{"compound": "ordered W0.5Mo0.5Pt", "space_group": "Pmmm", "method": "PBEsol", "polycrystalline shear wave velocity [km/s]": 2.954, "Debye temperature ΘD from the average sound velocity [K]": 397.4}
{"compound": "Hg6S2TeSe3", "space_group": "P1", "method": "Stillinger-Weber (force field)", "polycrystalline shear wave velocity [km/s]": 1.552, "Debye temperature ΘD from the average sound velocity [K]": 171.1}
{"compound": "ordered CuIn0.5Al0.5SeS", "space_group": "P1", "method": "PET-MAD-S 1.6 (machine-learned potential)", "polycrystalline shear wave velocity [km/s]": 2.333, "Debye temperature ΘD from the average sound velocity [K]": 280.9}
{"compound": "ordered CuAl0.5In0.5Se2", "space_group": "I-4", "method": "PET-OMAD-S (machine-learned potential)", "polycrystalline shear wave velocity [km/s]": 2.060, "Debye temperature ΘD from the average sound velocity [K]": 243.4}
{"compound": "CrPd2Ni3P3", "space_group": "Amm2", "method": "SevenNet-l3i5 (machine-learned potential)", "polycrystalline shear wave velocity [km/s]": 1.967, "Debye temperature ΘD from the average sound velocity [K]": 289.3}
{"compound": "CdSnSe2", "space_group": "P4/mmm", "method": "PET-OMAD-S (machine-learned potential)", "polycrystalline shear wave velocity [km/s]": 1.947, "Debye temperature ΘD from the average sound velocity [K]": 224.5}
{"compound": "SnPbSi2O8", "space_group": "Cmm2", "method": "HSE06", "polycrystalline shear wave velocity [km/s]": 4.195, "Debye temperature ΘD from the average sound velocity [K]": 642.4}
{"compound": "CoNi3Pd2", "space_group": "P3m1", "method": "PBEsol", "polycrystalline shear wave velocity [km/s]": 2.935, "Debye temperature ΘD from the average sound velocity [K]": 427.4}
{"compound": "ordered Ba0.25Sr0.5Ca0.25Te", "space_group": "P2/m", "method": "PBEsol", "polycrystalline shear wave velocity [km/s]": 2.067, "Debye temperature ΘD from the average sound velocity [K]": 206.3}
{"compound": "Na4GaI3Cl2", "space_group": "Cm", "method": "PET-MAD-S 1.6 (machine-learned potential)", "polycrystalline shear wave velocity [km/s]": 1.725, "Debye temperature ΘD from the average sound velocity [K]": 184.9}
{"compound": "K2CdFCl3", "space_group": "Immm", "method": "PBEsol", "polycrystalline shear wave velocity [km/s]": 1.901, "Debye temperature ΘD from the average sound velocity [K]": 215.5}
{"compound": "YMn2SiP", "space_group": "I4mm", "method": "PBEsol", "polycrystalline shear wave velocity [km/s]": 3.877, "Debye temperature ΘD from the average sound velocity [K]": 526.6}
{"compound": "Cr2MoIr6Zn3", "space_group": "Cmmm", "method": "MACE-MPA-0 (machine-learned potential)", "polycrystalline shear wave velocity [km/s]": 2.725, "Debye temperature ΘD from the average sound velocity [K]": 376.0}
{"compound": "CuAlSeS", "space_group": "Pm", "method": "PBEsol", "polycrystalline shear wave velocity [km/s]": 1.407, "Debye temperature ΘD from the average sound velocity [K]": 162.8}
{"compound": "ordered CuGaSe0.5S1.5", "space_group": "C2", "method": "r2SCAN", "polycrystalline shear wave velocity [km/s]": 2.795, "Debye temperature ΘD from the average sound velocity [K]": 346.3}
{"compound": "Sr2CuCoSi2", "space_group": "P-4m2", "method": "PBEsol", "polycrystalline shear wave velocity [km/s]": 2.226, "Debye temperature ΘD from the average sound velocity [K]": 259.1}
{"compound": "ordered AgInZrTe2.5Se0.5", "space_group": "Pm", "method": "PBEsol", "polycrystalline shear wave velocity [km/s]": 1.639, "Debye temperature ΘD from the average sound velocity [K]": 180.0}
{"compound": "Ta2CrMn2Co", "space_group": "C2/m", "method": "HSE06", "polycrystalline shear wave velocity [km/s]": 2.799, "Debye temperature ΘD from the average sound velocity [K]": 399.7}
{"compound": "FeCoPt2Ni4", "space_group": "C222", "method": "PET-OMat-S (machine-learned potential)", "polycrystalline shear wave velocity [km/s]": 2.708, "Debye temperature ΘD from the average sound velocity [K]": 386.2}
{"compound": "InGa2AlO6", "space_group": "P1", "method": "PBEsol", "polycrystalline shear wave velocity [km/s]": 3.505, "Debye temperature ΘD from the average sound velocity [K]": 535.0}
{"compound": "MgGa2GeN4", "space_group": "Pmm2", "method": "HISS", "polycrystalline shear wave velocity [km/s]": 4.471, "Debye temperature ΘD from the average sound velocity [K]": 658.1}
{"compound": "CrCo3Ni", "space_group": "Cm", "method": "PET-OMat-S (machine-learned potential)", "polycrystalline shear wave velocity [km/s]": 3.538, "Debye temperature ΘD from the average sound velocity [K]": 526.1}
{"compound": "AlGaSTe2", "space_group": "Cc", "method": "MACE-MPA-0 (machine-learned potential)", "polycrystalline shear wave velocity [km/s]": 1.869, "Debye temperature ΘD from the average sound velocity [K]": 198.1}
{"compound": "Ag3PdAuSn", "space_group": "P1", "method": "PET-OMat-S (machine-learned potential)", "polycrystalline shear wave velocity [km/s]": 1.410, "Debye temperature ΘD from the average sound velocity [K]": 180.7}
{"compound": "RbAgZnS2", "space_group": "C2/c", "method": "PBEsol", "polycrystalline shear wave velocity [km/s]": 1.664, "Debye temperature ΘD from the average sound velocity [K]": 196.0}
{"compound": "Mg2TiGeO6", "space_group": "C2/m", "method": "PBEsol", "polycrystalline shear wave velocity [km/s]": 4.087, "Debye temperature ΘD from the average sound velocity [K]": 643.8}
{"compound": "Na7LiTe4", "space_group": "P-43m", "method": "PET-OMat-S (machine-learned potential)", "polycrystalline shear wave velocity [km/s]": 1.845, "Debye temperature ΘD from the average sound velocity [K]": 193.2}
{"compound": "In6AlAsSb6", "space_group": "Imm2", "method": "PBEsol", "polycrystalline shear wave velocity [km/s]": 2.007, "Debye temperature ΘD from the average sound velocity [K]": 208.3}
{"compound": "Ba2CaZn3O3S3", "space_group": "R3", "method": "MACE-MPA-0 (machine-learned potential)", "polycrystalline shear wave velocity [km/s]": 2.272, "Debye temperature ΘD from the average sound velocity [K]": 276.6}
{"compound": "IrRhPt4Al4", "space_group": "C2/m", "method": "MACE-MPA-0 (machine-learned potential)", "polycrystalline shear wave velocity [km/s]": 2.151, "Debye temperature ΘD from the average sound velocity [K]": 288.8}
{"compound": "Ca4Te3O", "space_group": "Pm-3m", "method": "PBEsol", "polycrystalline shear wave velocity [km/s]": 2.625, "Debye temperature ΘD from the average sound velocity [K]": 285.6}
{"compound": "Na2LaSbTe4", "space_group": "P2/m", "method": "PBEsol", "polycrystalline shear wave velocity [km/s]": 1.751, "Debye temperature ΘD from the average sound velocity [K]": 182.2}